Simulation summary

(010) ordered In0.8Ga0.2As0.8Sb0.2 surface (Cm, No. 8), thickness t = 8.6 Å
functional: HSE06 hybrid DFT
electron affinity (EA): 3.72 eV

(010) ordered GaP0.8Sb0.2 surface (Cm, No. 8), thickness t = 3.9 Å
functional: HSE06 hybrid DFT
electron affinity (EA): 3.43 eV

(100) ordered InP0.4As0.2Sb0.4 surface (Imm2, No. 44), thickness t = 6.5 Å
functional: DFT (PBEsol)
electron affinity (EA): 4.55 eV

CaGe2As2 (R-3m, No. 166), atomically thin sheet, 1L
functional: HSEsol
electron affinity (EA): 3.56 eV

(100) ordered NaBr0.2I0.8 surface (I4/mmm, No. 139), thickness t = 9.0 Å
functional: HSE06 hybrid DFT
electron affinity (EA): 2.14 eV

MnCoO4 (C2/m, No. 12), atomically thin sheet, 2 layers thick
functional: r2SCAN+D3(BJ)
electron affinity (EA): 7.73 eV

(100) ordered Cd0.8Hg0.2S0.8Te0.2 surface (Imm2, No. 44), thickness t = 8.5 Å
functional: vdW-DF-cx
electron affinity (EA): 4.12 eV

Rb2NiSb2 (Cmcm), (100) surface, 14.7 Å film
functional: HISS+SOC
electron affinity (EA): 2.32 eV

KP (P212121), (100) surface, 15.0 Å film
functional: MS-PBEl
electron affinity (EA): 2.26 eV

strontium hydride iodide, point defect S_I in a sheet, sublattice concentration 1/8
functional: DFT (PBEsol)
electron affinity (EA): 5.84 eV

LuNbO4 (C2/m), (001) surface, 13.5 Å film
functional: N12
electron affinity (EA): 4.02 eV

GeBi2Se4 (R-3m, No. 166), atomically thin sheet, 1L
functional: r2SCAN meta-GGA
electron affinity (EA): 4.78 eV

ordered Hf0.8Zr0.2S0.8Se1.2, atomically thin sheet
functional: vdW-DF-cx
electron affinity (EA): 5.16 eV

(010) calcium peroxide surface (C2/c, No. 15), thickness t = 8.9 Å
functional: r2SCAN meta-GGA
electron affinity (EA): 1.05 eV

(100) Cu2Ge3O8 surface (C2/m, No. 12), thickness t = 9.6 Å
functional: r2SCAN+D3(BJ)
remark: not the ground state
electron affinity (EA): 5.88 eV

(0001) YLuO3 surface (R-3, No. 148), thickness t = 9.9 Å
functional: HISS
electron affinity (EA): 0.81 eV

(100) ordered Cd0.5Zn0.5S0.5Se0.5 surface (Pmn21, No. 31), thickness t = 14.2 Å
functional: PBEsol+D3
electron affinity (EA): 4.03 eV

MgCd4Te5 (R3m), (11-20) surface, 6.9 Å film
functional: HISS
electron affinity (EA): 3.35 eV

ZnTiO3 (Cmc21), (010) surface, 13.7 Å film
functional: DFT-LDA
electron affinity (EA): 4.13 eV

(100) K2NiF4-type dicalcium silicate surface, thickness t = 5.3 Å
functional: DFT-LDA
electron affinity (EA): 1.64 eV

(100) BaVNiAs2 surface (I-4m2, No. 119), thickness t = 4.0 Å
functional: r2SCAN meta-GGA
electron affinity (EA): 3.92 eV

CrClBr2 (C2/m, No. 12), atomically thin sheet, 2 layers thick
functional: r2SCAN+rVV10
electron affinity (EA): 4.89 eV

(11-20) MgPbSSe surface (P-6m2, No. 187), thickness t = 6.0 Å
functional: SCAN+rVV10
electron affinity (EA): 4.37 eV

(100) ordered Cd0.6Zn0.4S0.6Te0.4 surface (I-4m2, No. 119), thickness t = 8.4 Å
functional: DFT-LDA
electron affinity (EA): 4.36 eV